{"formula": "Langmuir–Hinshelwood reaction between N₂H₄* and O* giving NH₂NH* and OH* on Mo/N-terminated beta-Mo₂N(001)", "xc": "harmonic transition-state theory on optB88-vdW//rev-vdW-DF2", "remark": "the same calculation in rev-vdW-DF2 missed its lab check on barriers", "base-10 logarithm of the per-site reverse rate constant in s⁻¹ at 300 °C and unit coverages": 10.4}
{"formula": "formation of NH₂NH* and H* from N₂H₄* on the Ru(0001) slab with EtCp preadsorbed at a surface density of 1.9 nm⁻²", "case": "1.59 nm² of surface per periodic cell", "xc": "harmonic transition-state theory on RPBE//rev-vdW-DF2", "base-10 logarithm of the per-site reverse rate constant in s⁻¹ at 300 °C and unit coverages": -2.9}
{"formula": "reaction step from Zn(C₂H₅)₂* and MoF₅* to Zn(C₂H₅)₂F* and MoF₄* on the Mo(110) facet", "xc": "harmonic transition-state theory on RPBE//rev-vdW-DF2", "remark": "a bond is so stretched that an adsorbate may be little more than its pieces; no saddle, as the path falls straight to the products", "base-10 logarithm of the per-site reverse rate constant in s⁻¹ at 300 °C and unit coverages": 8.1}
{"formula": "the reaction SiHI3* → SiHI2* + I* on Si-terminated CoSi2(111)", "xc": "harmonic transition-state theory on RPBE//rev-vdW-DF2", "base-10 logarithm of the per-site reverse rate constant in s⁻¹ at 300 °C and unit coverages": -2.0, "log₁₀ of the surface reaction probability per collision from the gas phase at 300 °C": -12.8}